Crystal, System, Theory, Remark, Result
amorphous Ga-Zn oxide (Ga:Zn = 5:1), "O atom (neighbours Ga at 1.80 Å (which has 4 O), Ga at 1.87 Å (4 O), Ga at 2.17 Å (5 O)), defect-free, quenched sample 5, 1 eV broadening, energy scale calibrated to ZnO's measured peak", r2SCAN with a full core hole, not checked against measurements; a learned potential made the glass, "σ_peak (O K-edge absorption, 1st of 4 peaks) 1.17 Mb; cross section at the 2nd of 4 maxima in the O K-edge NEXAFS 0.81 Mb; O K-edge XANES peak cross-section (peak 3 of 4) 0.83 Mb; σ_abs at the 4th of 4 O K-edge maxima 0.44 Mb"
amorphous In-Zn oxide (In:Zn = 5:1), "O atom (neighbours In at 1.99 Å (which has 5 O), In at 2.07 Å (5 O), In at 2.11 Å (5 O)), defect-free, quenched sample 2, 1 eV broadening, energy scale calibrated to ZnO's measured peak", r2SCAN with a full core hole, not checked against measurements; a learned potential made the glass, "σ_peak (O K-edge absorption, 1st of 5 peaks) 0.88 Mb; cross section at the 2nd of 5 maxima in the O K-edge NEXAFS 0.69 Mb; O K-edge XANES peak cross-section (peak 3 of 5) 0.60 Mb; σ_abs at the 4th of 5 O K-edge maxima 0.40 Mb; σ_abs at the 5th of 5 O K-edge maxima 0.42 Mb"